DFT results

formula & space group & case & functional & 50% quantile of the κL-weighted phonon frequency distribution [1/cm] & 90% quantile of the κL-weighted phonon frequency distribution [1/cm] \\
\hline
RbZn2(HPO4)(PO4) & P-1 & at 300 K & DFT-r2SCAN & 36 & 107 \\
aluminum antimonate (AlSbO4) & #109 & at 600 K & DFT-r2SCAN & 97 & 259 \\